First-principles data

LaNiRh2Sc2Sn3 (space group Amm2, No. 38) was studied in DFT-r2SCAN, where its interband ε2 (0.5 eV) equals 37, its interband ε2 (0.75 eV) equals 17, its interband ε2 (1 eV) equals 28, its interband ε2 (1.25 eV) equals 29, its interband ε2 (1.5 eV) equals 26 and its interband ε2 (2 eV) equals 22. C (space group Immm, No. 71) was studied in r²SCAN with spin–orbit coupling, where its valence spin splitting equals 0.00 meV, its valence spin splitting coefficient α equals 0.00 eV Å, its conduction spin splitting equals 0.00 meV and its conduction spin splitting coefficient α equals 0.00 eV Å. Within r²SCAN+U, NiO6SnTa (space group P42nm, No. 102) is found to have a hole mass (in the ab plane) of 1.7 m_e and a hole mass (along c) of 1.5 m_e. CrGaRu2 (space group P4/mmm, No. 123) was studied in DFT-r2SCAN, where its states at the Fermi level per eV per atom of its element (Ru 4d) equals 0.38, its states at the Fermi level per eV per atom of its element (Cr 3d) equals 0.84, its states at the Fermi level per eV per atom of its element (Ga 4s) equals 0.027 and its states at the Fermi level per eV per atom of its element (Ga 4p) equals 0.044. GaPd2Y2 (space group Immm, No. 71) was studied in DFT-r2SCAN, where its mean Bader basin volume (Y) equals 16.3 Å³, its mean Bader basin volume (Pd) equals 24.4 Å³ and its mean Bader basin volume (Ga) equals 22.1 Å³. BiInV2O8 (space group P-3m1) was studied in DFT-r2SCAN, where its electron mass (in the ab plane) equals 1.5 m_e. Tl3ScPu2S6 (space group C2/m) was studied in r²SCAN+rVV10, where its magnetic moment equals 0.00 μB per atom. AuCsH6Si (space group P1, No. 1) was studied in DFT-HSE06, where its calculated band gap equals 4.84 eV. Within DFT-HSE06, Ca2LaMn2O7 (space group Cmcm, No. 63) is found to have a calculated band gap of 0.00 eV. Within r²SCAN+rVV10, CsCuBrCl (space group Cmcm) is found to have an electrons per atom (filled shells, Cs 5p) of 6.0, a band centre from the valence band top (filled shells, Cs 5p) of -8.57 eV, an electrons per atom (filled shells, Cu 3d) of 9.9, a band centre from the valence band top (filled shells, Cu 3d) of -0.91 eV, an electrons per atom (filled shells, Br 4p) of 5.6 and a band centre from the valence band top (filled shells, Br 4p) of -3.77 eV. Ca2LaNaO4 (space group P2/m, No. 10) was studied in DFT-r2SCAN, where its electron effective mass equals 0.71 electron masses. Ba2InS5Sc (space group Cmc21, No. 36) was studied in r²SCAN+rVV10, where its distance to the next valence band equals 0.00 eV.